| crystal | case | theory | remark | change from spin-orbit coupling in the optical effective mass (undoped host with as many electrons in rigid bands) [%] |
|---|---|---|---|---|
| cubic ZnS (F-43m) with a 1.56% Al fraction on the Zn sublattice (4.0×10²⁰ cm⁻³) | periodic array of neutral dopants, at the undoped r2SCAN lattice | r2SCAN | the same calculation in HSE06 missed its lab check | 0.0 |